Calculated properties

cyclo[C(CH3)(SiCl)CHCHCHCH](ads) on HfSi(210) (Si-terminated, axis convention b < c < a)
functional: rev-vdW-DF2
remark: some starts fell apart, so it may be short-lived
shortest bond from adsorbate Si to surface Si: 2.34 Å
nearest surface Hf distance from adsorbate Si: 2.59 Å
nearest surface Hf distance from adsorbate Cl: 2.58 Å
nearest surface Hf distance from adsorbate C: 2.77 Å
maximum C–C bond distance in the adsorbate: 1.53 Å
adsorbate C–Si bond length: 1.98 Å

SiH3 adsorbed on silicon-terminated NbSi2(10-12) after deposition of 13.7 at./nm² of silicon, lateral cell area: 1.53 nm²
functional: rev-vdW-DF2
remark: the layer has a lower arrangement that the search missed
shortest bond from adsorbate Si to surface Si: 2.35 Å
maximum Si-H bond length within the adsorbate: 1.50 Å

SiH3SiH2SiH2 on Si-terminated tetragonal WSi2(112) with 12.9 preadsorbed O atoms per nm², lateral cell area: 1.24 nm²
functional: rev-vdW-DF2
remark: the surface itself rearranges; may include a further rebuilding of the surface
shortest bond from adsorbate Si to surface Si: 2.42 Å
nearest surface Si distance from adsorbate H: 1.90 Å
maximum Si-H bond length within the adsorbate: 1.57 Å
maximum Si–Si bond distance in the adsorbate: 2.36 Å